Simulation summary

Q: What does optB86b-vdW on r²SCAN geometries give for germanium at the zirconium position in zirconium(IV) carbide [Fm-3m] (chemical potentials bounded by the elemental phases or spontaneous vacancy formation, competing compounds not considered) (remark: not checked against measurements)?
A: The Ge impurity formation energy in the Zr-rich limit, referenced to bulk Ge is 5.79 eV and the Ge impurity formation energy in the C-rich limit, referenced to bulk Ge is 4.60 eV.